Computed values

Q: What does r²SCAN+rVV10 give for the band of the Si-O stretch of O bonded to Ru and Si (mixed with the Si-O stretch of OH bonded to Si; one mode per cell) at the reacting site before the step O-H* + O-Ru(EtCp)* → (O)2Ru* + EtCpH (earlier: Ru(EtCp)(dmpd) binds at O-H and loses dmpd as Hdmpd; dmpd = 2,4-dimethylpentadienyl) on amorphous SiO2 with 4.1 OH/nm² (1.5 nm² cell) (remark: such values missed their lab check in r2SCAN+rVV10; one small patch, and a learned potential made the glass)?
A: The ω_harm is 1007 cm^-1 and the harmonic wavenumber ν̃ of the deuterated analogue (D instead of H) is 1013 cm^-1.